Computed values

AgCdLaSb2 (space group P3m1), +3% [11-20]/[1-100] shear strain
functional: DFT-r2SCAN
minimum optical phonon frequency ω_min at the Γ point (imaginary modes negative): 42.05 cm⁻¹

Se4Te4VW3 (space group Pmm2)
functional: r²SCAN+rVV10
E_form: -0.39 eV atom⁻¹